First-principles data

pristine W(110), reaction [C4H10O3P]H* + Hf(OtBu)4 → [C4H10O3P]Hf(OtBu)3* + tBuOH (Hf(OtBu)4 = tetrakis(tert-butoxo)hafnium) at a full inhibitor layer of butylphosphonic acid (bound by BuPO3H2 → PC4H10O3* + ½ H2; 5.4 per nm²), A = 1.48 nm² per cell; r2SCAN+rVV10 (remark: not checked against measurements; a lower path may exist; from a constrained structure, not a true saddle); transition-state energy (relative to the separated reactants): 5.25 eV; activation barrier (from the adsorbed state): 6.13 eV
a-Al2O3 with an OH site density of 7.2 sites/nm², reaction InMe3 → InC2H6* + CH3* (InMe3 = trimethylindium), A = 1.11 nm² per cell; optB88-vdW//r2SCAN+rVV10 (remark: r2SCAN+rVV10 missed its lab check on barriers; one patch of a glass that a learned potential made; the slab has a lower form); transition-state energy (relative to the separated reactants): -0.88 eV